Q: What does DFT (PBEsol) give for tetragonal Cu9Cd2Ge (P4/mmm)?
A: The lowest optical-branch frequency at the BZ center (negative for an imaginary mode) is 75.85 cm⁻¹.

Q: What does MACE-MPA-0 (machine-learned potential) give for TaCo5Zn4 (P4/mmm)?
A: The lowest optical-branch frequency at the BZ center (negative for an imaginary mode) is 66.16 cm⁻¹.

Task: estimate the HSE06 hybrid DFT result for cubic HfSiO4 (F-43m).
Answer: lowest optical-branch frequency at the BZ center (negative for an imaginary mode) 54.43 cm⁻¹

Q: What does PET-MAD-S 1.6 (machine-learned potential) give for orthorhombic Be2ZnSSe2 (Cmc21)?
A: The lowest optical-branch frequency at the BZ center (negative for an imaginary mode) is 84.21 cm⁻¹.

Task: estimate the HISS result for orthorhombic HfWZr2Si4 (Pmm2).
Answer: lowest optical-branch frequency at the BZ center (negative for an imaginary mode) 33.22 cm⁻¹

Task: estimate the MACE-MPA-0 (machine-learned potential) result for orthorhombic Zr3NiGe2Si2 (Pmm2).
Answer: lowest optical-branch frequency at the BZ center (negative for an imaginary mode) 29.80 cm⁻¹

Q: What does PET-OMAD-S (machine-learned potential) give for trigonal BaVSbO6 (P312)?
A: The lowest optical-branch frequency at the BZ center (negative for an imaginary mode) is 63.28 cm⁻¹.

Task: estimate the DFT (PBEsol) result for trigonal MgZn2O3 (P3m1).
Answer: lowest optical-branch frequency at the BZ center (negative for an imaginary mode) 82.95 cm⁻¹

Q: What does PET-OMat-S (machine-learned potential) give for Ba2CaAs2 (Cmc21)?
A: The lowest optical-branch frequency at the BZ center (negative for an imaginary mode) is 49.52 cm⁻¹.

Q: What does r2SCAN+D3(BJ)-ATM give for tetragonal BaSr2Lu2O6 (I4/mmm)?
A: The lowest optical-branch frequency at the BZ center (negative for an imaginary mode) is -59.09 cm⁻¹, the ⟨ε∞⟩ is 3.742, the mean long-wavelength refractive index is 1.934 and the optical birefringence (extraordinary minus ordinary) is 0.059.

Task: estimate the GFN1-xTB (tight binding) result for orthorhombic Ti3VN4 (Cmmm).
Answer: lowest optical-branch frequency at the BZ center (negative for an imaginary mode) 24.52 cm⁻¹

Q: What does MACE-MPA-0 (machine-learned potential) give for monoclinic CuTa2W5 (Pm)?
A: The lowest optical-branch frequency at the BZ center (negative for an imaginary mode) is 80.44 cm⁻¹.